| Formula | Space group | System | Functional | Formation energy from the elements [eV per atom] |
|---|---|---|---|---|
| Sc3O4 | I4/mmm | - | r2SCAN | -3.52 |
| TiFe2GaC2 | P63/mmc | - | PBEsol | -0.40 |
| InSc2N2 | Pmmn | spin-restricted | r2SCAN | -1.71 |
| Zr2MoAl | Fm-3m | - | r2SCAN | -0.26 |
| In3AlBi4 | P-42m | - | r2SCAN+rVV10 | 0.02 |
| YBiIrSe5 | P21/m | - | r2SCAN+rVV10 | -0.92 |
| Na3K2SiP3 | P2_1/c | - | LAK | -0.53 |
| BiSi2Se6 | P-1 | - | r2SCAN+rVV10 | -0.41 |
| Fe2TaGa | Fm-3m | - | r2SCAN | -0.15 |
| ZnGaSe2 | Pm | - | r2SCAN+rVV10 | -0.70 |
| Nb4Si | P4bm | - | r2SCAN | -0.31 |
| Al3Fe2Th | Cmmm | - | r2SCAN | -0.31 |
| Ni3Co3FeB3 | P6_3mc | - | r2SCAN | -0.18 |
| GaTiSbO6 | P21212 | - | r2SCAN+rVV10 | -2.38 |
| Cu3YAs2 | Pmmn | spin-restricted | r2SCAN | -0.56 |
| YNiHfN3 | Pnma | - | r2SCAN | -1.35 |
| RuSi3 | P1 | - | r2SCAN | -0.33 |
| WAlSr3N5 | Cmcm | - | r2SCAN | -0.95 |
| WCu3O5 | Pm | - | r2SCAN+U | -1.30 |
| phi-Al10Mn3 | - | - | r2SCAN | -0.21 |
| CrMgF5 | C2/c | - | r2SCAN+U | -3.34 |
| GeSi2H | P-1 | - | r2SCAN | 0.04 |
| RuSi2As4 | Pbca | no spin | r2SCAN+rVV10 | -0.20 |
| Sr2AuGaS4 | Pmm2 | no spin | r2SCAN | -1.49 |
| RhFeO3 | Pna2_1 | - | r2SCAN+U | -1.31 |
| VAlFe2O6 | P1 | - | r2SCAN+U | -2.29 |
| NbRh2NaO6 | R-3 | - | r2SCAN | -1.70 |
| CoAlCrBSe6 | P-3 | - | r2SCAN+rVV10 | -0.55 |
| InC2 | Immm | - | r2SCAN+rVV10 | 0.23 |
| TaO | R-3m | - | r2SCAN | -2.07 |
| Heusler SnTiRu2 | - | - | r2SCAN | -0.65 |
| HfZnN | Ibam | - | r2SCAN | -1.21 |